## amorphous In-Ga-Zn-O (In:Ga:Zn = 3:1:1), O atom (bonded to 2 In and 2 Ga at 1.84 to 2.64 Å), defect-free, quenched sample 8
HSE06 on r²SCAN geometries results
remark: such values missed their lab check; a learned potential made the glass
¹⁷O QCC (C_Q): 4.88 MHz

## ordered In<sub>0.25</sub>Al<sub>0.75</sub>P (P-43m, #215), Ar in an interstitial position, an ordered alloy
DFT-HSE06 results
remark: the carriers may be the host's own; a lower state may be missing; the host's gap may be too narrow; this method missed its lab check
(0/+2) CTL above the VBM: 0.74 eV
(0/+2) CTL below the CBM: 1.66 eV

## bare MgO(100), reaction MgCl2(N2H4)2* + 2 H* (on O) → Mg vacancy holding 2 H + MgCl2(N2H4)2(g) at a top Mg atom (originally bonded to 5 O), 1.41 nm² cell
RPBE//r²SCAN+rVV10 results
remark: not checked against measurements; a state may be metastable
desorption energy of the etching product: 0.98 eV

## monoclinic gallium sesquioxide, Ga-C pair (Ga<sub>i</sub>–C<sub>O</sub>), charge +3, at a 3-fold site of O, C1 symmetry, local vibrational mode: the only one found about its light atoms
DFT-r2SCAN results
remark: its lab check passed, but had no case like this
harmonic wavenumber ν̃: 883 1/cm

## monoclinic hafnium(IV) oxide, vacancy-Ba pair (V<sub>O</sub>–Ba<sub>Hf</sub>), on the O site with 3 Hf neighbours at a mean 2.08 Å, net spin 1 μB at charge +1 and 0 μB at charge 0
DD-r²SCAN results
remark: one charge is never the lowest (negative U); such values missed their lab check
vertical emission energy for radiative electron capture at charge state +1: 4.00 eV

## aqueous cleavage of the Ge-O bond of Ge(GeH3)2(OH)-OGeH3 (a cluster model of germanium's native oxide) by F⁻, 3 further explicit waters, etchant at 1 mol/L, associative path
r²SCAN-D4/SMD//B3LYP-D4 results
remark: this method missed its lab check; the change with temperature is unreliable
lg(k/s⁻¹) per bond from Eyring theory at 80 °C and c(etchant) = 1 mol/L: 1.4

## rutile SnO2 (P42/mnm), Rh on Sn's site, charge +1, spin 1, about D2h symmetry, nucleus: Sn with 6 O at 2.06 to 2.08 Å, 5.87 Å from the atom with the most spin, mean of 4 alike
DFT-HSE06 results
remark: the isotropic part lacks core polarization
tin-119 hyperfine tensor eigenvalue with the smallest absolute value: 3.79 MHz
A(¹¹⁹Sn) principal value (middle in magnitude): 4.88 MHz
tin-119 hyperfine tensor eigenvalue with the largest absolute value: 4.89 MHz

## Si(CH<sub>2</sub>CH<sub>2</sub>CF<sub>3</sub>)(CH<sub>3</sub>)<sub>2</sub>-OSiH<sub>3</sub>(aq), before any attack on the bond shown by the dash
ωB97M-V/SMD//B3LYP-D4 results
Wiberg bond order between the central Si and the leaving O: 0.71
IAO partial charge of the central Si: 1.59 e
leaving-oxygen IAO charge: -1.00 e
HOMO eigenvalue: -10.181 eV
LUMO energy (may be a diffuse state): 0.940 eV

## amorphous In-Ga-Zn oxide (In:Ga:Zn = 3:2:1), In atom (bonded to 4 O and 1 H; to 5 O without the defect; 2.07 Å from the defect) at an O vacancy holding two H (charge 0; as two H on metals; the missing O was bonded to 1 In, 1 Ga and 1 Zn; nearest metals Ga at 1.8 Å, Zn at 1.9 Å, In at 2.2 Å, Ga at 3.2 Å and Ga at 3.5 Å)
DFT-r2SCAN results
remark: such values missed their lab check, which had only other elements; a learned potential made the glass
¹¹⁵In quadrupolar coupling constant C_Q: -180 MHz
EFG asymmetry parameter η: 0.43

## hydrogenated amorphous silicon carbide (SiC:H) with 42% H (modelled as Si40C44H60), reaction Si-C + CH3OH → Si-OCH3 + H-C of one molecule with one Si-C bond, at one 1.91 Å bond picked for a low transition state, with the attacked Si bonded to 1 H and 3 C, and the leaving C to 1 H and 3 Si at angles of 101°, 103° and 131° to the bond, in the product
r²SCAN+rVV10 results
remark: the glass is a bond-switching model
interatomic distance from the attacked Si center to the leaving-group C: 3.51 Å
Si–O_mol distance at the attacked Si: 1.66 Å
distance d(O–H) between the molecule's O and the H being transferred: 2.47 Å
C···H distance (leaving atom to transferred atom): 1.09 Å

## formation of 2 OH* from H<sub>2</sub>O<sub>2</sub>* on Rh(111) at a precoverage of 3.0 PF<sub>3</sub> nm⁻², 1.01 nm² cell
optB88-vdW//rev-vdW-DF2 results
remark: the same calculation in rev-vdW-DF2 missed its lab check on clean surfaces' barriers; the clean surface's value is doubtful
coverage-induced shift of the transition-state energy from its clean-surface value, both relative to the gas phase: -0.01 eV

## rearranged form of amorphous SiO2 with free OH, then modified (added HCl: 0.7 per nm²), recoil ejection of Cl from the surface, kick along the outward normal to the Cl atom, which has 1 Cl-Si bond to the surface and lies 0.33 Å below the highest atom, 1.45 nm² cell at 0 K, one trajectory after a recoil of 6.906 eV
r²SCAN molecular dynamics results
remark: a learned potential made the glass
increase in potential energy at t = 104.74 fs: 5.45 eV

## H-covered Si(110) surface, apart from the reacting sites, reaction SiHCl3(g) → SiCl3* + H* (dissociative adsorption) at two top atoms that face each other across a trough (bare Si and bare Si), 1.25 nm² cell
transition-state theory on r²SCAN+rVV10 results
remark: this method missed its lab check on barriers
common logarithm of the rate constant in s⁻¹ for the adsorbed reactant to cross the barrier at 800 °C: 11.7

## O vacancy with added 2 H near the interface of SiO2 on the polar faces of 4H-SiC, 0.7 Å into the amorphous SiO2 from interface 2, the C face, (000-1), of 4H-SiC against SiO2
DFT-r2SCAN results
remark: one site in one model; this method missed its lab check
r(C-H) at charge 0: 1.098 Å
harmonic-approximation C-H stretch wavenumber ν̃ at q = 0: 3025 1/cm
anharmonic carbon-hydrogen stretching wavenumber, charge 0: 2908 1/cm
harmonic C–D stretching frequency, charge state 0: 2221 1/cm
anharmonic stretch wavenumber of the C-D bond, charge 0: 2158 1/cm

## surface step Si<sub>3</sub>H<sub>8</sub>* → SiH<sub>3</sub>SiH<sub>2</sub>* + SiH<sub>3</sub>* on Si-terminated tetragonal MoSi<sub>2</sub>(112) with a preadsorbed F coverage of 14.5 nm⁻², 1.24 nm² cell
harmonic transition-state theory on rev-vdW-DF2 results
remark: this method missed its lab check on clean surfaces' barriers; the surface itself rearranges; the layer rearranges into a lower form than its reference; the layer has a lower arrangement that the search missed; counts from the reactant's rearranged layer; may include a further rebuilding of the surface; no saddle, and the path may rise further
log10 of the rate constant of the forward reaction in s⁻¹ at 200 °C: -12.4
log10 of the rate constant of the forward reaction in s⁻¹ at 300 °C: -7.7
log10 of the rate constant of the forward reaction in s⁻¹ at 400 °C: -4.4

## single antimony adatom at a close-packed step of Al(100)
transition-state theory on r²SCAN+rVV10 results
remark: this method missed its lab check on barriers
rate constant k(25 °C) per path for terrace hops: 0.86 s⁻¹
rate constant k(100 °C) per path for terrace hops: 260 s⁻¹
rate constant k(250 °C) per path for terrace hops: 170000 s⁻¹
rate constant k(400 °C) per path for terrace hops: 6.4e+06 s⁻¹

## clean Nb(110) surface after uptake of 4.3 S atoms/nm², 0.92 nm² cell
r²SCAN+rVV10 results
avg. Bader partial charge prior to modification, surface Nb binding 1 added S: -0.10 e
mean net atomic charge (Bader) after modification, surface Nb with 1 added S neighbors: 0.20 e
initial mean bond distance to back-bonded Nb neighbors, intact bonds, for surface Nb that takes up 1 added S: 2.827 Å
d<sub>bb</sub>(Nb–Nb), mean over intact back bonds, after modification, surface Nb bonded to 1 added S: 2.819 Å

## gallium mononitride (GaN), Sc-Mn pair (Sc<sub>Ga</sub>–Mn<sub>Ga</sub>), charge +1, spin 3/2, about Cs symmetry, nucleus: Ga with 4 N at 1.93 to 2.01 Å, 3.15 Å from the atom with the most spin, mean of 2 alike
DFT-HSE06 results
remark: the isotropic part lacks core polarization
gallium-69 hyperfine parameter along the principal axis of weakest coupling: 19.5 MHz
⁶⁹Ga A-tensor eigenvalue of intermediate magnitude: 19.5 MHz
⁶⁹Ga A-tensor eigenvalue of largest magnitude: 23.2 MHz

## reaction MoCp(CO)2(NO)* → Mo(cyclo[CCHCHCHCH])(CO)2(NO)* + H* on Mo(321) precovered with 10.8 NH per nm², 1.67 nm² cell
harmonic transition-state theory on rev-vdW-DF2 results
remark: this method missed its lab check on clean surfaces' barriers; the barrier may be far too high, as the path may not begin at the reactant's lowest pose; may be too fast, as any rise to the separated fragments isn't counted
log10 γ (reaction probability per gas-phase collision with the surface, no blocking by the layer, 300 °C): -2.1

## W on Si's site near the interface of pseudomorphic Si0.75Ge0.25 on Si(001), 2.0 Å into the Si from interface 1, at a site bonded to 4 Si
DFT-r2SCAN results
remark: one site in one model; shallow levels aren't counted
q(E<sub>F</sub> = E<sub>VBM</sub>), Si<sub>0.75</sub>Ge<sub>0.25</sub>: 0.00 e
charge state with the lowest formation energy for E<sub>F</sub> at the CBM of Si<sub>0.75</sub>Ge<sub>0.25</sub>: -1 e

## Si–N bond cleavage in the silicon nitride cluster model Si(NHSiH<sub>3</sub>)(NH<sub>2</sub>)<sub>2</sub>-NH<sub>2</sub> by HF with H<sub>3</sub>PO<sub>4</sub> in aqueous solution, 3 further explicit waters, etchant at 1 mol/L, its parts already together, associative path
PBE0-D3(BJ)/SMD//B3LYP-D4 results
remark: this method missed its lab check; the change with temperature is unreliable; ωB97M-V's Si-N barriers are far below those from measured etch rates
base-10 logarithm of the per-bond Eyring rate in s⁻¹ at 80 °C and a pre-associated etchant concentration of 1 mol L⁻¹: 0.8
base-10 logarithm of the per-bond Eyring rate in s⁻¹ at 160 °C and a pre-associated etchant concentration of 1 mol L⁻¹: 3.1

## gallium(III) antimonide (GaSb) (F-43m, #216), antimony recoil atom, bonded to 4 Ga, 144-atom cell at 0 K, kicked along [0.75 0.4 1], 54° from pointing at a bonded neighbour, on a line that passes 1.4 Å from the Sb atom 4.1 Å ahead, one trajectory after a recoil of 13.1 eV
r²SCAN molecular dynamics results
kinetic energy of the primary knock-on atom at 7.68 fs: 12.63 eV
kinetic energy of the primary knock-on atom at 10.19 fs: 12.32 eV
kinetic energy of the primary knock-on atom at 15.32 fs: 11.58 eV
kinetic energy of the primary knock-on atom at 23.34 fs: 10.44 eV
kinetic energy of the primary knock-on atom at 34.66 fs: 9.26 eV
kinetic energy of the primary knock-on atom at 53.19 fs: 6.86 eV

## the gas-phase dissociative ionization e⁻ + Ti(vinyl)(NMe2)3 → Ti(vinyl)(NMe2)2 + NMe2⁺ (rearranged) + 2 e⁻
PBE0-D3(BJ)//ωB97X-D3(BJ) results
remark: not checked against measurements
thermodynamic threshold (T = 0 K): 9.19 eV

## ordered Mg<sub>0.5</sub>Zn<sub>0.5</sub>Se (P-4m2, #115), P substituting for Se, an ordered alloy
r²SCAN+rVV10 with HSE06 band edges results
remark: this method missed its lab check on levels
ZPL position for electron capture by a center of charge 0: 1.88 eV
relaxation energy E<sub>rel</sub> (electron capture, initial charge 0): 0.39 eV
mean energy of the phonons coupled to electron capture by a center of charge 0: 33 meV
lower limit on the Huang–Rhys factor for electron capture by a center of charge 0: 11.7
classical activation energy for non-radiative electron capture by a centre of charge 0: 1.43 eV
PL band width W(300 K) for electron capture by the 0 state: 0.36 eV